[DFT-HSE06] C3Nb2Y2 [P-1, No. 2], neutral native Nb interstitial (Nb(i)), vs. pure elements, 35 atoms/cell (remark: doubtful: it includes the strain energy of another functional's geometry): formation energy = 4.8 eV
[DFT-HSE06] B2CaLaNi6Pt2 [P6/mmm, No. 191], neutral B vacancy (VB), vs. pure elements, 36 atoms/cell (remark: doubtful: it includes the strain energy of another functional's geometry): formation energy = 2.3 eV
[mBEEF] Sb2Ti6V [P-62m, No. 189], neutral Sb vacancy (Vac(Sb)), vs. pure elements, 27 atoms/cell (remark: doubtful: it includes the strain energy of another functional's geometry): formation energy = 3.7 eV
[DFT-PBEsol] InMgNiRh [F-43m, No. 216], neutral Mg vacancy (VMg), vs. pure elements, 32 atoms/cell (remark: doubtful): formation energy = 2.4 eV
[DFT-PBEsol] Ga6PSb5 [Pm], neutral Ga vacancy (site 2 of 6), 24-atom cell, from the pure elements: formation energy = 2.4 eV
[DFT-PBEsol] Al4CuInO8 [F-43m, No. 216], neutral Cu on the In site (CuIn), vs. pure elements, 56 atoms/cell: formation energy = 1.4 eV
[r2SCAN+D3(BJ)] HfSn2S6 [P-3m1], neutral Hf vacancy, 36-atom cell, from the pure elements: formation energy = 10.2 eV
[DFT-PBEsol] Cu5Ga4Mg2 [Fmmm, No. 69], neutral Cu vacancy (VCu) (site 3 of 3), vs. pure elements, 33 atoms/cell: formation energy = 0.7 eV